## BaAuAl3 in Cmcm
DFT-r2SCAN results
average volume of barium atoms by Bader partitioning: 25.6 Å3
average volume of gold atoms by Bader partitioning: 35.0 Å3
average volume of aluminum atoms by Bader partitioning: 17.9 Å3

## V3Rh2 in I4/mmm
DFT-r2SCAN results
average volume of vanadium atoms by Bader partitioning: 11.1 Å3
average volume of rhodium atoms by Bader partitioning: 17.1 Å3

## LaPt6B2 in P6/mmm
DFT-r2SCAN results
average volume of lanthanum atoms by Bader partitioning: 19.8 Å3
average volume of platinum atoms by Bader partitioning: 20.1 Å3
average volume of boron atoms by Bader partitioning: 5.9 Å3

## RbEuPSe4 in P21/m
r²SCAN+rVV10 results
average volume of rubidium atoms by Bader partitioning: 28.7 Å3
average volume of europium atoms by Bader partitioning: 20.8 Å3
average volume of phosphorus atoms by Bader partitioning: 14.4 Å3
average volume of selenium atoms by Bader partitioning: 35.6 Å3

## ordered Ba0.25Sr1.75CuCoO6 in Cm
r²SCAN+U results
average volume of barium atoms by Bader partitioning: 19.4 Å3
average volume of strontium atoms by Bader partitioning: 15.0 Å3
average volume of copper atoms by Bader partitioning: 7.1 Å3
average volume of cobalt atoms by Bader partitioning: 6.7 Å3
average volume of oxygen atoms by Bader partitioning: 11.5 Å3

## CaLa2Pt2 in P4/mbm
DFT-r2SCAN results
average volume of calcium atoms by Bader partitioning: 17.6 Å3
average volume of lanthanum atoms by Bader partitioning: 23.9 Å3
average volume of platinum atoms by Bader partitioning: 32.7 Å3

## Hf3CuZn12 in P4/mmm
DFT-r2SCAN results
average volume of hafnium atoms by Bader partitioning: 14.9 Å3
average volume of copper atoms by Bader partitioning: 13.5 Å3
average volume of zinc atoms by Bader partitioning: 15.5 Å3

## Ba3PtAs4 in Immm
r²SCAN+rVV10 results
average volume of barium atoms by Bader partitioning: 29.1 Å3
average volume of platinum atoms by Bader partitioning: 28.6 Å3
average volume of arsenic atoms by Bader partitioning: 30.8 Å3

## La5Au2Ga in I4/mcm
DFT-r2SCAN results
average volume of lanthanum atoms by Bader partitioning: 27.0 Å3
average volume of gold atoms by Bader partitioning: 32.9 Å3
average volume of gallium atoms by Bader partitioning: 36.5 Å3

## Ir2NiGe in Fmmm
DFT-r2SCAN results
average volume of iridium atoms by Bader partitioning: 16.1 Å3
average volume of nickel atoms by Bader partitioning: 9.9 Å3
average volume of germanium atoms by Bader partitioning: 10.7 Å3

## Sr3Pd6Sn2 in Im-3m
DFT-r2SCAN results
average volume of strontium atoms by Bader partitioning: 20.6 Å3
average volume of palladium atoms by Bader partitioning: 21.9 Å3
average volume of tin atoms by Bader partitioning: 26.8 Å3

## CaRhZn4 in F-43m
DFT-r2SCAN results
average volume of calcium atoms by Bader partitioning: 12.1 Å3
average volume of rhodium atoms by Bader partitioning: 22.3 Å3
average volume of zinc atoms by Bader partitioning: 14.7 Å3

## Zr5Co6Zn in Immm
DFT-r2SCAN results
average volume of zirconium atoms by Bader partitioning: 13.8 Å3
average volume of cobalt atoms by Bader partitioning: 17.3 Å3
average volume of zinc atoms by Bader partitioning: 14.9 Å3

## ErPdSn in Pnma
DFT-r2SCAN results
average volume of erbium atoms by Bader partitioning: 16.6 Å3
average volume of palladium atoms by Bader partitioning: 23.5 Å3
average volume of tin atoms by Bader partitioning: 24.4 Å3

## YPtCu4 in F-43m
DFT-r2SCAN results
average volume of yttrium atoms by Bader partitioning: 13.3 Å3
average volume of platinum atoms by Bader partitioning: 21.9 Å3
average volume of copper atoms by Bader partitioning: 12.6 Å3

## C4H5GdN2O7S in P21/c
r²SCAN+rVV10 results
average volume of gadolinium atoms by Bader partitioning: 14.1 Å3
average volume of carbon atoms by Bader partitioning: 7.9 Å3
average volume of oxygen atoms by Bader partitioning: 16.0 Å3
average volume of nitrogen atoms by Bader partitioning: 13.9 Å3
average volume of hydrogen atoms by Bader partitioning: 3.5 Å3
average volume of sulfur atoms by Bader partitioning: 3.5 Å3

## Sb2SeS2 in C2/m
r²SCAN+rVV10 results
average volume of antimony atoms by Bader partitioning: 22.9 Å3
average volume of selenium atoms by Bader partitioning: 27.2 Å3
average volume of sulfur atoms by Bader partitioning: 29.7 Å3

## YbAu in Pm-3m
DFT-r2SCAN results
average volume of ytterbium atoms by Bader partitioning: 16.1 Å3
average volume of gold atoms by Bader partitioning: 29.1 Å3

## La2AtBr5 in Pm
r²SCAN+rVV10 results
average volume of lanthanum atoms by Bader partitioning: 21.2 Å3
average volume of astatine atoms by Bader partitioning: 45.8 Å3
average volume of bromine atoms by Bader partitioning: 33.4 Å3

## MgZrPtAu in F-43m
DFT-r2SCAN results
average volume of magnesium atoms by Bader partitioning: 5.6 Å3
average volume of zirconium atoms by Bader partitioning: 13.3 Å3
average volume of platinum atoms by Bader partitioning: 27.4 Å3
average volume of gold atoms by Bader partitioning: 25.8 Å3

## Y2ScRhGa3Si2 in Amm2
DFT-r2SCAN results
average volume of yttrium atoms by Bader partitioning: 15.2 Å3
average volume of scandium atoms by Bader partitioning: 11.7 Å3
average volume of rhodium atoms by Bader partitioning: 21.8 Å3
average volume of gallium atoms by Bader partitioning: 17.2 Å3
average volume of silicon atoms by Bader partitioning: 24.6 Å3

## C18H8N4O2 in C2/m
r²SCAN+rVV10 results
average volume of carbon atoms by Bader partitioning: 8.9 Å3
average volume of hydrogen atoms by Bader partitioning: 5.6 Å3
average volume of oxygen atoms by Bader partitioning: 17.9 Å3
average volume of nitrogen atoms by Bader partitioning: 15.0 Å3

## Y2CoAuAl4 in Amm2
DFT-r2SCAN results
average volume of yttrium atoms by Bader partitioning: 16.1 Å3
average volume of cobalt atoms by Bader partitioning: 27.7 Å3
average volume of gold atoms by Bader partitioning: 34.4 Å3
average volume of aluminum atoms by Bader partitioning: 13.9 Å3

## Ba8As5O in I-4
r²SCAN+rVV10 results
average volume of barium atoms by Bader partitioning: 29.1 Å3
average volume of arsenic atoms by Bader partitioning: 42.2 Å3
average volume of oxygen atoms by Bader partitioning: 23.2 Å3

## Cs3Cu2CdCl9 in C2/m
r²SCAN+U+rVV10 results
average volume of cesium atoms by Bader partitioning: 34.2 Å3
average volume of copper atoms by Bader partitioning: 11.2 Å3
average volume of cadmium atoms by Bader partitioning: 15.7 Å3
average volume of chlorine atoms by Bader partitioning: 27.8 Å3

## La3Zr2TaN6 in C2/m
DFT-r2SCAN results
average volume of lanthanum atoms by Bader partitioning: 19.1 Å3
average volume of zirconium atoms by Bader partitioning: 11.4 Å3
average volume of tantalum atoms by Bader partitioning: 10.8 Å3
average volume of nitrogen atoms by Bader partitioning: 13.2 Å3

## FePdAu in Cmcm
DFT-r2SCAN results
average volume of iron atoms by Bader partitioning: 11.2 Å3
average volume of palladium atoms by Bader partitioning: 16.1 Å3
average volume of gold atoms by Bader partitioning: 17.8 Å3

## NaLi3ZnTeO6 in C2
DFT-r2SCAN results
average volume of sodium atoms by Bader partitioning: 7.0 Å3
average volume of lithium atoms by Bader partitioning: 3.2 Å3
average volume of zinc atoms by Bader partitioning: 8.9 Å3
average volume of tellurium atoms by Bader partitioning: 8.4 Å3
average volume of oxygen atoms by Bader partitioning: 14.2 Å3

## Mo3Se3I in R-3
DFT-r2SCAN results
average volume of molybdenum atoms by Bader partitioning: 14.2 Å3
average volume of selenium atoms by Bader partitioning: 27.8 Å3
average volume of iodine atoms by Bader partitioning: 37.1 Å3

## Ba2Au4ZnIn3 in P-4m2
DFT-r2SCAN results
average volume of barium atoms by Bader partitioning: 27.3 Å3
average volume of gold atoms by Bader partitioning: 29.2 Å3
average volume of zinc atoms by Bader partitioning: 18.1 Å3
average volume of indium atoms by Bader partitioning: 22.2 Å3

## MnPd6Ag in P4/mmm
DFT-r2SCAN results
average volume of manganese atoms by Bader partitioning: 10.7 Å3
average volume of palladium atoms by Bader partitioning: 15.9 Å3
average volume of silver atoms by Bader partitioning: 14.9 Å3

## Mg2MnRh5B2 in P4/mbm
DFT-r2SCAN results
average volume of magnesium atoms by Bader partitioning: 5.3 Å3
average volume of manganese atoms by Bader partitioning: 10.8 Å3
average volume of rhodium atoms by Bader partitioning: 18.5 Å3
average volume of boron atoms by Bader partitioning: 7.2 Å3